InAl3SbAs3 (P3m1), -2% biaxial strain in the (0001) plane by HSE06 => a-axis length 4.081 Å, unit-cell edge length c 13.84 Å, mass density 4.511 g/cm³, average nearest-neighbor distance 2.489 Å, d_min(In–first shell) 2.570 Å, longest In–X distance (X = first-shell neighbor) 2.801 Å
Zn7STe6 (I-4m2, #119) by PBEsol => formation energy from the elements -0.43 eV/atom